Simulation summary

HfTiIr6 in #123 by r²SCAN → bulk modulus 309 GPa
CsLiUSe3 in #63 by r2SCAN+rVV10 → mean electron effective mass 7.50 m_e